First-principles data

When Ni₂Cu₂Zn in No. 166 is calculated with PET-OMat-S (machine-learned potential), the lowest q = 0 optical phonon frequency ν_opt (minus sign if imaginary) is 70.14 cm^-1.
When BiNbO₄ (bismuth niobate) in No. 15 is calculated with SevenNet-l3i5 (machine-learned potential), the lowest q = 0 optical phonon frequency ν_opt (minus sign if imaginary) is 56.96 cm^-1.
When HfMnAu₆ in No. 12 is calculated with DFT (PBEsol), the lowest q = 0 optical phonon frequency ν_opt (minus sign if imaginary) is 53.53 cm^-1.
When CsKGe₂Bi₂ in No. 156 is calculated with DFT (PBEsol), the lowest q = 0 optical phonon frequency ν_opt (minus sign if imaginary) is 28.37 cm^-1.
We ran SevenNet-0 (machine-learned potential) on Eu₂GeN₂O₂ in No. 164 and found that its lowest q = 0 optical phonon frequency ν_opt (minus sign if imaginary) is 58.71 cm^-1.
When ScPt6Ga in P4/mmm is calculated with DFT (PBEsol), the lowest q = 0 optical phonon frequency ν_opt (minus sign if imaginary) is 80.37 cm^-1.
We ran PET-OMat-S (machine-learned potential) on Hf₂IrPtCu₂Al₂ in No. 115 and found that its lowest q = 0 optical phonon frequency ν_opt (minus sign if imaginary) is 19.78 cm^-1.
When corundum-type In2O3 in R-3c is calculated with DFT (PBEsol), the lowest q = 0 optical phonon frequency ν_opt (minus sign if imaginary) is 122.5 cm^-1.
When ScTa₂Al₄ in No. 139 is calculated with DFT (PBEsol), the lowest q = 0 optical phonon frequency ν_opt (minus sign if imaginary) is 126.0 cm^-1.
We ran PET-MAD-S 1.6 (machine-learned potential) on La₃AsS₃ in No. 11 and found that its lowest q = 0 optical phonon frequency ν_opt (minus sign if imaginary) is 33.73 cm^-1.
When Nb2RuCu3 in P63/mmc is calculated with r2SCAN meta-GGA, the lowest q = 0 optical phonon frequency ν_opt (minus sign if imaginary) is 79.08 cm^-1.
We ran DFT (PBEsol) on BaPtSi₃ in No. 107 (biaxially strained by -1.5% in the (001) plane) and found that its lowest q = 0 optical phonon frequency ν_opt (minus sign if imaginary) is 119.8 cm^-1.
We ran SevenNet-l3i5 (machine-learned potential) on MoIrNi in No. 11 (remark: doubtful: it relaxed to a cell whose proportions differ from the given one's by over 8%) and found that its lowest q = 0 optical phonon frequency ν_opt (minus sign if imaginary) is 88.63 cm^-1.
When C₁₈H₁₂N₂O₂ in No. 2 is calculated with r2SCAN+D3(BJ), the lowest q = 0 optical phonon frequency ν_opt (minus sign if imaginary) is 41.13 cm^-1.
We ran r2SCAN+D3(BJ) on C₄₆H₂₆Br₆N₈O₁₂ in No. 2 (1.5 GPa) and found that its lowest q = 0 optical phonon frequency ν_opt (minus sign if imaginary) is 11.31 cm^-1.
When L12 YPt₃ is calculated with DFT (PBEsol), the lowest q = 0 optical phonon frequency ν_opt (minus sign if imaginary) is 124.2 cm^-1.
We ran PBEsol+D3 on Sr₂GeO₂S₂ in No. 12 and found that its lowest q = 0 optical phonon frequency ν_opt (minus sign if imaginary) is -99.24 cm^-1.
When C₇H₄F₂Se in No. 11 is calculated with rVV10, the lowest q = 0 optical phonon frequency ν_opt (minus sign if imaginary) is 22.60 cm^-1.
When SrCuMnGe₂ in No. 119 is calculated with HSE06 hybrid DFT, the lowest q = 0 optical phonon frequency ν_opt (minus sign if imaginary) is 80.39 cm^-1.
When OsCuO₃ in No. 148 is calculated with DFT (PBEsol), the lowest q = 0 optical phonon frequency ν_opt (minus sign if imaginary) is -178.2 cm^-1.
When Gd₉ZnGa₂ in No. 65 is calculated with DFT (PBEsol), the lowest q = 0 optical phonon frequency ν_opt (minus sign if imaginary) is 55.03 cm^-1.
When Pt₅Al₆ in No. 71 is calculated with MACE-MPA-0 (machine-learned potential), the lowest q = 0 optical phonon frequency ν_opt (minus sign if imaginary) is 25.77 cm^-1.
When Co2RuPd in P21/m is calculated with DFT (PBEsol), the lowest q = 0 optical phonon frequency ν_opt (minus sign if imaginary) is 87.49 cm^-1.
When ScPo in P63/mmc is calculated with rev-vdW-DF2, the lowest q = 0 optical phonon frequency ν_opt (minus sign if imaginary) is 70.11 cm^-1.